TaNbN (space group #129); PBEsol; V/N: 12.8 Å³/atom